Mn2GeI6, neutral Mn vacancy in a sheet, 36-atom supercell, referenced to the pure elements | HSE06 (remark: not the ground state; doubtful: it includes the strain energy of another functional's geometry) | E_f 3.88 eV
tetragonal Sc2NiIn(110) slab in P4/mmm, no. 123, 11.2 Å thin film | MS0 | average DOS within approximately ±0.2 eV of the Fermi level 0.707 states/eV per atom
α-lithium nitridovanadate, neutral Li vacancy (next to 5 Li, 4 N and 1 V), 48 atoms per supercell | r2SCAN+D3(BJ)-ATM (remark: doubtful: the moment doesn't fit the electron count, so bands are partly filled on this k-mesh) | calculated widest gap in the density of states around E_F 2.492 eV | calculated E_gap (HOMO-LUMO) 0.000 eV
trigonal Hf2SnS5Te in P3m1, no. 156, neutral S vacancy (site 3 of 5), 36 atoms per supercell | HISS | average DOS within approximately ±0.4 eV of the Fermi level 0.120 states/eV per atom
orthorhombic CoGa2Al6(110) slab in Immm, no. 71, 13.5 Å thin film | PBEsol | E_surf 1.04 J/m^2
hexagonal nickel germanide(10-10) slab in P6/mmm, no. 191, 14.3 Å thin film | PBEsol | E_surf 1.55 J/m^2
BeGeN2, (110) film, around 7 Å in thickness, indices relative to the ordered structure's axes, outermost Be exchanged for Cd | HSE06 | calculated bandgap 1.55 eV
rhombohedral Rb4CdP2 in R-3m, no. 166, K dopant on a Rb site (9-fold site), sublattice concentration 1/16 | TPSSh | calculated widest gap in the density of states around E_F 1.385 eV | calculated E_gap (HOMO-LUMO) 1.385 eV
monoclinic Ge7S2Se2Te3 in Cm, no. 8, neutral Cu interstitial defect, 56-atom supercell, referenced to the pure elements | PBEsol (remark: doubtful) | E_f 1.39 eV
cubic NaSrAs in F-43m, no. 216 | HSE06 | calculated min. direct gap 2.111 eV
Cs2KRbCa4Bi4 in I4mm | PET-OMat-S (machine-learned potential) | volume 44.8 Å³ per atom
tetragonal TaNbSn(100) slab in I4mm, no. 107, 12.3 Å thin film | PET-MAD-S 1.6 (machine-learned potential) | E_surf 2.27 J/m^2
Fe6Co2N in I4/mmm | HSE06 | calculated bandgap 0.00 eV
tetragonal CsIBrF in I4/mmm, no. 139 | PBEsol | Hill shear modulus 5.57 GPa | isotropic Young's modulus in the Voigt–Reuss–Hill (VRH) scheme 15.08 GPa | largest normal-mode wavenumber at the simulation cell's Brillouin-zone center 274.9 1/cm | formation energy referenced to the P4/mmm phases of CsI2F and CsBr2F -10.32 meV/atom | Poisson's ratio (Voigt–Reuss–Hill average) 0.352
tetragonal rubidium calcium chloride(100) slab in P4/mbm, no. 127, 7.4 Å thin film | WC | ionization energy 6.70 eV
hexagonal Zr3N2S in P6_3/mmc, no. 194, neutral N interstitial, 48 atoms per supercell | r2SCAN+rVV10 | average DOS within approximately ±0.4 eV of the Fermi level 0.318 states/eV per atom
triclinic Ag3Cu3P2S8 in P1, no. 1, Hg dopant on a Cu site (site 2 of 3), sublattice concentration 1/6 | r2SCAN (remark: doubtful: the result may have an error that comes from the set-up or the analysis) | mean dopant-site bond length (CN = 4) 2.734 Å
monoclinic Bi2InO4F in C2/m, no. 12 | HSE06 | closest atom–atom distance 2.202 Å
trigonal BaIrGaO6 in P312, no. 149 | MACE-MPA-0 (machine-learned potential) | lowest zone-centre optic mode frequency (negative when imaginary) 67.52 1/cm
tetragonal YbRu2Si2 in I4/mmm, no. 139, neutral Yb vacancy, 25 atoms per supercell | HSE06 | average DOS within approximately ±0.4 eV of the Fermi level 0.653 states/eV per atom
Ga2SeS in P-3m1, sheet, 3 layers | PBEsol+D3(BJ) (remark: doubtful) | ionization energy 5.42 eV
monoclinic Bi2Sb4SeTe8 in Cm, no. 8, sheet, layer number N = 1 | r2SCAN+D3(BJ) | formation energy per atom -0.13 eV per atom
orthorhombic CsPSSe2 in Immm, no. 71, Bi dopant on a Se site, sublattice concentration 1/16 | LDA | calculated E_gap (HOMO-LUMO) 0.086 eV
monoclinic thallium hexafluoroantimonate(100) slab in C2/m, no. 12, 11.4 Å thin film | TASK | conduction band minimum below the vacuum level 3.38 eV
rhombohedral LuTlS2 in R-3m, no. 166, Cd dopant on a Tl site, sublattice concentration 1/7 | LDA | calculated widest gap in the density of states around E_F 0.641 eV | calculated E_gap (HOMO-LUMO) 0.000 eV
tetragonal Fr4OCl2(100) slab in I4/mmm, no. 139, 8.7 Å thin film | HISS (remark: doubtful: it includes the strain energy of another functional's geometry) | E_surf 0.11 J/m^2
tetragonal Ba5Zn4Ga(110) slab in P4/mmm, no. 123, 5.6 Å thin film | r2SCAN | calculated bandgap 0.00 eV
hexagonal YAgAl(11-20) slab in P-6m2, no. 187, 6.9 Å thin film | r2SCAN+D3(BJ)-ATM (remark: doubtful: the cells may differ in a second way, such as a distortion that only some of them made, so their differences needn't come from the stated change) | average DOS within approximately ±0.2 eV of the Fermi level 0.756 states/eV per atom
MgZn3SSe3 in Cm, (010) surface, 6.0 Å film | r2SCAN | ionization energy 6.21 eV
tetragonal MnZn3Te4 in P-42m, no. 111, Sb dopant on a Te site, sublattice concentration 1/16 | PBEsol (remark: doubtful: the moment doesn't fit the electron count, so bands are partly filled on this k-mesh) | net spin magnetisation per cell 0.634 Bohr magnetons | maximum site-projected spin moment 4.178 Bohr magnetons
Zr2Ni2GaSb in I-42d | optB88-vdW | calculated bandgap 0.62 eV
Ir7Rh2 in P-31m, (10-10) surface, 8.1 Å film | r2SCAN | E_surf 2.95 J/m^2